First-principles data

Compound  Space group  Method  Remark  Electron effective mass [electron masses]
SrCaSb  I4/mmm, No. 139  r2SCAN+rVV10  doubtful  0.27
BeZnSnSiP4  I-4, No. 82  r²SCAN  -  0.30
Al5PSb4  I-4, No. 82  r²SCAN  doubtful  0.34
AgCuAl2S4  I-42m, No. 121  PBEsol  -  0.21
K2RhO2F  P-3m1, No. 164  HSE06  -  2.59
Sr2AlGa3S4Se4  Pm, No. 6  r2SCAN+D4  -  0.49
BeZnTeS  Cm, No. 8  GLLB-SC  doubtful  0.41
Si7C5  P31m, No. 157  TPSS  -  0.34